DFT results

Within r2SCAN, LaIr2Al2 in I4/mmm (on the lattice of LaIr2Ga2) is found to have an ab-plane electron-phonon resistivity at 300 K of 29.24 μΩ cm, a phonon contribution to the c-axis resistivity at 300 K of 11.40 μΩ cm, a dimensionless electron–phonon coupling λ<sub>el</sub>-ph of 0.313 and a conduction-electron mean free path at 300 K of 8.043 nm. ordered Mg<sub>0.8</sub>Cd<sub>0.2</sub>S in #160 was studied in r2SCAN, where its lowest zone-center optical phonon frequency (negative if imaginary) equals 39.26 cm⁻¹, its direction-averaged lattice contribution to the thermal conductivity at 300 K equals 13.56 W/(m K), its basal-plane (⊥ c) lattice thermal conductivity at T = 300 K equals 18.11 W/(m K) and its κ<sub>l</sub>,avg (300 K, no isotope scattering) equals 14.22 W/(m K). Within MACE-MPA-0 (machine-learned potential), CsHO in #36 ((001) biaxial strain, ε<sub>∥</sub> = +3%, ε<sub>⊥</sub> = 0) (remark: doubtful; without LO-TO splitting) is found to have a maximum zone-center phonon frequency (no LO-TO splitting) of 3675 cm⁻¹. Within PBEsol, Cu2ZnSnSe4 in P-42m is found to have a heat of formation of -0.36 eV atom⁻¹. Experiment gives Cu2ZnSnSe4 (I-4) a formation enthalpy of -391.91 kJ/mol, or -0.50773 eV/atom (298 K, calorimetry from elements). HfNi<sub>3</sub> in #221 was studied in revTPSS, where its mean Fermi speed equals 1.499 10⁵ m/s. BiSbSTe<sub>2</sub> in #8 was studied in PBEsol+D3 (remark: doubtful: it includes the strain energy of another functional's geometry), where its heat of formation equals -0.21 eV atom⁻¹. Within r2SCAN, Pd<sub>5</sub>Sn in #12 (-1.5% (010) biaxial strain) is found to have a lattice parameter a of 8.557 Å, a b lattice parameter of 4.125 Å, a unit-cell parameter c of 5.489 Å, a ρ<sub>calc</sub> of 11.65 g cm⁻³, a mean nearest-neighbor separation of 2.728 Å and a smallest first-neighbour distance of palladium of 2.726 Å. Within HSE06, AgNi<sub>2</sub>Ga in #123 (at the lattice parameters of PdNi<sub>2</sub>Ga) (remark: doubtful: it relaxed to a cell whose proportions differ from the given one's by over 8%) is found to have a calculated bandgap energy of 0.00 eV.